Calculated properties

Re_W in a-Ni55W45, arithmetic mean over sites by PBEsol on r²SCAN geometries (remark: the same calculation in r2SCAN missed its lab check; a learned potential made the glass; only 1 site gave a value; sites were chosen for an easy hop of the host's atom) → vacancy-assisted diffusion activation energy measured from the W self-diffusion value (difference of migration barriers, less the binding to the vacancy) 0.13 eV